Computed values

r2SCAN+D3(BJ) gives VCl2 [C2/m] a shortest distance from Cl to its first shell of neighbours of 2.472 Å and a longest distance from Cl to its first shell of neighbours of 2.478 Å. r²SCAN predicts that NaHClBr [Cm] ((100) biaxial strain, ε∥ = +1.5%, ε⊥ = 0) (remark: doubtful: two programs disagree under PBEsol) has a shortest distance from Cl to its first shell of neighbours of 1.412 Å and a longest distance from Cl to its first shell of neighbours of 1.412 Å.